Computed values

Compound & Symmetry & Case & Functional & Remark & Theoretical energy band gap [eV] \\
\hline
W2SSe2Te & P3m1 & P3m1 order with 13% unlike pairs & HSEsol & doubtful: a label or description may not fit the structure that was computed & 1.08 \\
ordered Cd$_{0.75}$Zn$_{0.25}$Se$_{0.25}$Te$_{0.75}$ & R3m & 1 GPa & HSE06 hybrid DFT & - & 1.27 \\